Calculated properties

underdense amorphous InGaZnO4 of density 5.53 g/cm³, O atom (neighbours Ga at 1.80 Å (which has 4 O), In at 2.13 Å (5 O), In at 2.20 Å (5 O); 2.74 Å from the defect) at an O vacancy (charge 0; the missing O was bonded to 2 In and 2 Ga; nearest metals Ga at 1.8 Å, In at 1.9 Å, Ga at 2.4 Å, In at 2.6 Å and Ga at 3.4 Å) / r2SCAN (remark: not checked against measurements; a learned potential made the glass; with the core hole its sign may differ) / initial-state O 1s binding energy relative to the average for oxygen in the defect-free film: 0.42 eV / initial-state O 1s core-level shift (CLS) from the same atom's binding energy in the pristine structure: 0.49 eV
amorphous In-Ga-O with In:Ga = 1:2, O atom (bonded to 1 In and 2 Ga; to 2 In and 1 Ga without the defect; 3.18 Å from the defect) at an O vacancy with one H 4.3 Å away (charge +1; as H on metal; the missing O was bonded to 1 In and 2 Ga; the metals nearest to the vacant site are Ga at 1.9 Å, In at 2.0 Å, Ga at 2.3 Å, In at 2.9 Å and Ga at 3.5 Å) / r2SCAN (remark: not checked against measurements; a learned potential made the glass; without the cell's charged background, about 0.2 eV higher per unit of positive charge; with the core hole its sign may differ) / initial-state O 1s binding energy relative to the average for oxygen in the defect-free film: 0.81 eV / initial-state O 1s core-level shift (CLS) from the same atom's binding energy in the pristine structure: 0.95 eV
a-InGaZnO (In:Ga:Zn = 3:2:1), O atom (bonded to 2 In and 1 Ga; 3.00 Å from the defect) at an O vacancy holding one H (charge -1; as H on metal; the missing O was bonded to 2 In and 1 Ga; nearest metals In at 1.9 Å, In at 2.1 Å, Ga at 2.4 Å, Ga at 3.3 Å and Ga at 3.4 Å) / r2SCAN (remark: not checked against measurements; a learned potential made the glass; it may ionize in a larger cell; metals trap two of the electrons, and in HSE06 such forms are almost never as stable as charge +1; without the cell's charged background, about 0.2 eV higher per unit of positive charge; with the core hole its sign may differ) / initial-state O 1s binding energy relative to the average for oxygen in the defect-free film: -0.48 eV / initial-state O 1s core-level shift (CLS) from the same atom's binding energy in the pristine structure: -0.33 eV
a-InGaZnO (In:Ga:Zn = 1:4:1), O atom (bonded to 1 In and 2 Ga; 3.66 Å from the defect) at interstitial H (charge -1; as H on metal; nearest metals Ga at 1.6 Å, Ga at 1.8 Å, Zn at 2.8 Å, Ga at 3.1 Å and In at 3.2 Å) / r2SCAN (remark: not checked against measurements; a learned potential made the glass; usually not the lowest form at this charge; without the cell's charged background, about 0.2 eV higher per unit of positive charge; with the core hole its sign may differ) / initial-state O 1s binding energy relative to the average for oxygen in the defect-free film: -0.08 eV / initial-state O 1s core-level shift (CLS) from the same atom's binding energy in the pristine structure: -0.02 eV
amorphous In-Ga-Zn oxide (In:Ga:Zn = 1:2:1), O atom (bonded to 1 In and 2 Ga; 3.34 Å from the defect) at an O vacancy (charge +2; the missing O was bonded to 1 In and 3 Ga; nearest metals In at 2.0 Å, Ga at 2.3 Å, Ga at 2.3 Å, Ga at 2.6 Å and Ga at 3.4 Å) / r2SCAN (remark: not checked against measurements; a learned potential made the glass; includes a lasting rearrangement of the glass; without the cell's charged background, about 0.2 eV higher per unit of positive charge; with the core hole its sign may differ) / initial-state O 1s binding energy relative to the average for oxygen in the defect-free film: 0.52 eV / initial-state O 1s core-level shift (CLS) from the same atom's binding energy in the pristine structure: 0.11 eV
amorphous Ga-Zn-O with Ga:Zn = 2:1, O atom (bonded to 3 Ga; 2.68 Å from the defect) at interstitial H (charge -1; as a hydroxyl; nearest metals Ga at 2.5 Å, Zn at 2.5 Å, Ga at 2.5 Å, Ga at 2.7 Å and Ga at 2.8 Å) / r2SCAN (remark: not checked against measurements; a learned potential made the glass; metals trap two of the electrons; without the cell's charged background, about 0.2 eV higher per unit of positive charge; with the core hole its sign may differ) / initial-state O 1s binding energy relative to the average for oxygen in the defect-free film: 0.06 eV / initial-state O 1s core-level shift (CLS) from the same atom's binding energy in the pristine structure: -0.02 eV
a-InGaZnO (In:Ga:Zn = 2:1:3), O atom (bonded to 1 In and 3 Zn; 2.47 Å from the defect) at an O vacancy holding one H (charge +1; as H on metal; the missing O was bonded to 1 Ga and 2 Zn; nearest metals Ga at 1.8 Å, Zn at 1.9 Å, Zn at 2.1 Å, Zn at 2.9 Å and Ga at 3.3 Å) / r2SCAN (remark: not checked against measurements; a learned potential made the glass; without the cell's charged background, about 0.2 eV higher per unit of positive charge; with the core hole its sign may differ) / initial-state O 1s binding energy relative to the average for oxygen in the defect-free film: 0.23 eV / initial-state O 1s core-level shift (CLS) from the same atom's binding energy in the pristine structure: 0.30 eV
am-Ga2O3, O atom (bonded to 2 Ga; 3.79 Å from the defect) at interstitial H (charge +1; as a hydroxyl; nearest metals Ga at 2.4 Å, Ga at 2.7 Å, Ga at 3.1 Å, Ga at 3.3 Å and Ga at 3.3 Å) / r2SCAN (remark: not checked against measurements; a learned potential made the glass; without the cell's charged background, about 0.2 eV higher per unit of positive charge; with the core hole its sign may differ) / initial-state O 1s binding energy relative to the average for oxygen in the defect-free film: -1.02 eV / initial-state O 1s core-level shift (CLS) from the same atom's binding energy in the pristine structure: 0.06 eV